Computed values

r2SCAN+rVV10 predicts that Cd2GeTe2Se [R3m] has a volumetric mass density of 5.83 g cm⁻³, a decomposition energy ΔEd (compound minus competing phases) of 52 meV per atom and a cohesive energy per atom of 2.79 eV/atom.
r2SCAN predicts that BiDy6O12 [R-3] has a volumetric mass density of 8.65 g cm⁻³ and a decomposition energy ΔEd (compound minus competing phases) of 12 meV per atom.